At the r²SCAN level, YRhC2 (#38) shows a ΔHf of -0.4 eV/atom. According to r²SCAN+rVV10, SrCaPd2N2 (#47) has a ΔHf of -0.6 eV/atom. At the r²SCAN level, MgMoB3 (#63) shows a ΔHf of -0.3 eV/atom. At the r²SCAN level, ordered Zr0.5Ti0.5N (#227) shows a ΔHf of -1.9 eV/atom.